Calculated properties

Calculations on Si-O bond breaking by HF2⁻(aq) in SiO2 modeled as a SiF3-OSiH3 cluster (3 additional explicit H₂O, etchant at 1 mol L⁻¹, associative reaction path) with DLPNO-CCSD(T)/CBS//B3LYP-D4 plus ωB97M-V/SMD solvation (remark: this method missed its lab check) yield a ΔG(separated reactants → reactant complex) at 25 °C of 30.8 kJ/mol, a ΔG of the first intermediate (adduct) vs. separated reactants at 25 °C of -17.4 kJ/mol, a ΔG(TS2) vs. separated reactants (Si–F formation, 2 H transfers, 25 °C) of 5.9 kJ/mol, a relative Gibbs energy of the adduct INT2 (25 °C, separated reactants as zero) of -19.7 kJ/mol, a relative Gibbs energy of intermediate 3 (adduct, 25 °C, separated reactants = 0) of -33.7 kJ/mol and a relative Gibbs energy of TS4 (Si-O bond breaking, 25 °C, separated reactants set to zero) of -13.4 kJ/mol.
With LC-ωPBE-D3(BJ)/SMD//B3LYP-D4, we obtain for Si-Ge bond breaking by OH⁻(aq) in SiGe modeled as a SiH2(OH)-GeH3 cluster (3 additional explicit H₂O, etchant at 1 mol L⁻¹, associative reaction path) (remark: this method missed its lab check) a ΔG(separated reactants → reactant complex) at 25 °C of -11.6 kJ/mol, a free energy of the Si–O bond-forming transition state TS1 relative to the isolated reactants at 25 °C of 50.7 kJ/mol, a ΔG of the first intermediate (adduct) vs. separated reactants at 25 °C of 17.6 kJ/mol, a free energy of intermediate 2, with the bond cleaved and a new group on the centre, relative to the isolated reactants at 25 °C of -9.8 kJ/mol, a relative Gibbs energy of the third transition state (hydrogen transfer, 25 °C, separated reactants = 0) of -1.1 kJ/mol and a ΔGPC relative to isolated reactants (T = 25 °C) of -83.8 kJ/mol.
Calculations on HF-assisted hydrolysis of the Si–N bond in the silicon nitride cluster model Si(OH)3-N(SiH3)2 in aqueous solution (3 additional explicit H₂O, etchant at 1 mol L⁻¹, associative reaction path) with r2SCAN-D4/SMD//B3LYP-D4 (remark: this method missed its lab check) yield a ΔG(separated reactants → reactant complex) at 25 °C of 12.3 kJ/mol, a free energy of the Si–O bond-forming transition state TS1 relative to the isolated reactants at 25 °C of 77.3 kJ/mol, a Gibbs energy of the addition intermediate at 25 °C measured from the isolated reactants of 53.4 kJ/mol and a ΔGPC relative to isolated reactants (T = 25 °C) of -9.0 kJ/mol.
Calculations on the reaction in which Br2 in water oxidizes the gallium–arsenic bond of the GaAs model cluster Ga(OH)2(H2O)-AsH2 (3 additional explicit water molecules, 1 M etchant, stepwise oxidation) with ωB97M-V/SMD//B3LYP-D4 (remark: this method missed its lab check; includes the metal's uptake of water; the metal may hold too few waters) yield a ΔG(separated reactants → reactant complex) at 25 °C of 11.3 kJ/mol, a Gibbs energy of the first intermediate relative to the separated reactants (with the bond whole and no new group other than water on the metal after the oxidant has split, 25 °C) of -129.5 kJ/mol, a Gibbs energy of the second intermediate relative to the separated reactants (with the bond whole and no new group other than water on the metal after the oxidant has split, 25 °C) of -152.9 kJ/mol, a Gibbs energy of the third transition state relative to the separated reactants (Ga-Br forms, Ga-As breaks and As-Br breaks, 25 °C) of -143.9 kJ/mol and a ΔGPC relative to isolated reactants (T = 25 °C) of -229.6 kJ/mol.
Calculations on the Si–O bond-breaking reaction of the HF2⁻ anion with the silylated oxide or low-κ film model cluster SiF3-OSi(CH3)3 in water (3 additional explicit H₂O, etchant at 1 mol L⁻¹, associative reaction path) with LC-ωPBE-D3(BJ)/SMD//B3LYP-D4 (remark: this method missed its lab check) yield a ΔG(separated reactants → reactant complex) at 25 °C of 34.7 kJ/mol, a ΔG of the first intermediate (adduct) vs. separated reactants at 25 °C of -6.2 kJ/mol, a ΔG(TS2) vs. separated reactants (Si–F formation, 4 H transfers, 25 °C) of 25.1 kJ/mol, a relative Gibbs energy of the adduct INT2 (25 °C, separated reactants as zero) of -22.9 kJ/mol, a Gibbs free energy of TS3 (Si-O bond cleavage) relative to the separated reactants at 25 °C of 5.8 kJ/mol and a ΔGPC relative to isolated reactants (T = 25 °C) of -18.1 kJ/mol.
With PBE0-D3(BJ)/SMD//B3LYP-D4, we obtain for the aqueous cleavage of the Si-C bond of Si(OH)3-CH(SiH3)2 (a cluster model of SiC or SiCO) by HF2⁻ (3 further explicit waters, etchant at 1 mol/L, associative path) (remark: this method missed its lab check) a ΔG(separated reactants → reactant complex) at 25 °C of 6.2 kJ/mol, a free energy of the Si–F bond-forming transition state TS1 relative to the isolated reactants at 25 °C of 60.9 kJ/mol, a Gibbs energy of the addition intermediate at 25 °C measured from the isolated reactants of 41.5 kJ/mol, a G_rel(TS2) at 25 °C (Si–C bond rupture and H transfer, separated reactants = 0) of 117.0 kJ/mol and a ΔGPC relative to isolated reactants (T = 25 °C) of -73.1 kJ/mol.
With PBE0-D3(BJ)/SMD//B3LYP-D4, we obtain for the wet chemical oxidation of the Si-Ge bond in SiGe (cluster model SiHF2-GeH3) by HO2⁻ in water (3 additional explicit water molecules, 1 M etchant, stepwise oxidation) (remark: this method missed its lab check) a ΔG(separated reactants → reactant complex) at 25 °C of 27.4 kJ/mol, a Gibbs energy of the addition intermediate at 25 °C measured from the isolated reactants of -47.3 kJ/mol, a G_rel of TS2 (Ge–O formation, Si–Ge and O–O scission, H-transfer, 25 °C, zero at isolated reactants) of -20.9 kJ/mol and a ΔGPC relative to isolated reactants (T = 25 °C) of -493.9 kJ/mol.
Calculations on the aqueous cleavage of the Si-Ge bond of Si(OSiH3)(GeH3)2-GeH3 (a cluster model of SiGe under its native oxide) by F⁻ (3 additional explicit H₂O, etchant at 1 mol L⁻¹, associative reaction path) with ωB97M-V/C-PCM//B3LYP-D4 (remark: this method missed its lab check) yield a ΔG(separated reactants → reactant complex) at 25 °C of 46.6 kJ/mol, a free energy of the Si–F bond-forming transition state TS1 relative to the isolated reactants at 25 °C of 59.0 kJ/mol, a ΔG of the first intermediate (adduct) vs. separated reactants at 25 °C of 25.5 kJ/mol, a free energy of intermediate 2, with the bond cleaved and a new group on the centre, relative to the isolated reactants at 25 °C of 27.4 kJ/mol, a free energy of the third transition state (Si–O bond forming, hydrogen transfer) with respect to the isolated reactants at 25 °C of 52.6 kJ/mol and a ΔGPC relative to isolated reactants (T = 25 °C) of -54.8 kJ/mol.
Calculations on the aqueous cleavage of the Si-Si bond of Si(AsH2)(SiH3)(OH)-SiH3 (a cluster model of silicon with arsenic) by water (3 further explicit waters, in pure water, direct path with no adduct) with LC-ωPBE-D3(BJ)/SMD//B3LYP-D4 (remark: this method missed its lab check) yield a ΔG(separated reactants → reactant complex) at 25 °C of 11.5 kJ/mol, a ΔG(TS1) vs. separated reactants (Si-O forms, Si-Si breaks, H transfer, 25 °C) of 122.4 kJ/mol, a Gibbs free energy change from the separated reactants to the bond-cleaved intermediate bearing a new group on the central atom at 25 °C of 106.3 kJ/mol and a ΔGPC relative to isolated reactants (T = 25 °C) of -69.6 kJ/mol.
With ωB97M-V/C-PCM//B3LYP-D4, we obtain for Si–H bond cleavage in Si(OH)F2-H by H2O in aqueous solution (extra explicit H2O: 3, medium: pure water, mechanism: associative) (remark: this method missed its lab check) a ΔG(separated reactants → reactant complex) at 25 °C of 17.1 kJ/mol, a free energy of the Si–O bond-forming transition state TS1 relative to the isolated reactants at 25 °C of 22.2 kJ/mol, a Gibbs energy of the addition intermediate at 25 °C measured from the isolated reactants of 23.3 kJ/mol, a G(TS2) − G(separated reactants) for Si–H cleavage with 3 H transfers at 25 °C of 84.6 kJ/mol and a ΔGPC relative to isolated reactants (T = 25 °C) of -81.3 kJ/mol.
Calculations on the Ge–Cl cleavage reaction of Ge(OH)3-Cl with OH⁻ in water (3 additional explicit H₂O, etchant at 1 mol L⁻¹, associative reaction path) with DLPNO-CCSD(T)/CBS//B3LYP-D4 plus ωB97M-V/SMD solvation (remark: this method missed its lab check) yield a ΔG(separated reactants → reactant complex) at 25 °C of -28.0 kJ/mol, a ΔG of the first intermediate (adduct) vs. separated reactants at 25 °C of 10.3 kJ/mol, a relative Gibbs energy of the adduct INT2 (25 °C, separated reactants as zero) of 23.6 kJ/mol and a ΔGPC relative to isolated reactants (T = 25 °C) of -83.4 kJ/mol.
With ωB97M-V/C-PCM//B3LYP-D4, we obtain for the aqueous cleavage of the Si-Si bond of SiH(GeH3)2-SiH3 (a cluster model of SiGe) by HF (3 further explicit waters, etchant at 1 mol/L, direct path with no adduct) (remark: this method missed its lab check) a ΔG(separated reactants → reactant complex) at 25 °C of 43.5 kJ/mol, an activation free energy with respect to the isolated reactants at 25 °C (Si–Si scission with Si–F formation and 3 H transfers) of 131.9 kJ/mol and a ΔGPC relative to isolated reactants (T = 25 °C) of -35.2 kJ/mol.